Formula  Space group  Theory  ΔE(VB1–VB2) [eV]
Cu3YS3  P-31m  r2SCAN  0.00